Compound, Case, Theory, Remark, Result
bare Ru(0001), "surface Ru atom (bonded to 9 Ru, and to C of the adsorbate; level with the adsorbate-free surface's top heavy atom) beside the adsorbed product of the step ZnEt2 → ZnEt* + Et*, coverage 0.99 per nm²", PBEsol ΔSCF on r2SCAN+rVV10 geometries, "its lab check passed, but had no case like this; the product may have lower forms", binding energy Eb of the ruthenium 3d5/2 level with respect to the Fermi energy after calibration to one experimental line 279.79 eV; ΔBE(Ru 3d5/2) vs. the substrate peak -0.20 eV
clean RuAl(110) surface, "surface Ru atom (bonded to 6 Al and 4 Ru, and to Cl of the adsorbate; 0.1 Å above the adsorbate-free surface's top heavy atom; one of 2 alike) beside adsorbed atomic Cl, coverage 1.00 × 10¹⁴ cm⁻²", r2SCAN ΔSCF on r2SCAN+rVV10 geometries, "its lab check passed, but had no case like this; its calibration, in a metal, may not carry over", binding energy Eb of the ruthenium 3d5/2 level with respect to the Fermi energy after calibration to one experimental line 278.66 eV